SevenNet-0+D3(BJ) (machine-learned potential) predicts that Pt2ZrTiS4Se4 (space group C2/m) has a heat of formation of -0.84 eV/atom.